Calculated properties

* Sc2MgB6 (R-3m, #166): r2SCAN shear modulus G 176 GPa, elastic modulus 399 GPa